DFT (PBEsol) gives trigonal ordered Sn2Ge0.5Si0.5O4 in P3m1, no. 156 (remark: doubtful) a conduction-band effective mass of 0.84 m_e.
GLLB-SC predicts that a freestanding sheet of Sb2Se2Te (ε_biax = +1.6% in plane) has a conduction-band effective mass of 0.13 m_e.
rev-vdW-DF2 gives monoclinic ordered W0.25Mo0.75S0.75Te1.25 in Pm, no. 6 (biaxially strained by -1.6% in the (001) plane) (remark: doubtful) a conduction-band effective mass of 0.55 m_e.
DFT (PBE) gives monoclinic PtPdF8 in C2, no. 5 (+1% axial strain in the [100] direction) (remark: doubtful: the k-points may have missed a band edge, or a crossing of bands) a conduction-band effective mass of 3.61 m_e.